Simulation summary

crystal, symmetry, theory, theoretical E_gap [eV]
AuBr3ClFe, "P1, triclinic", r²SCANh, 2.00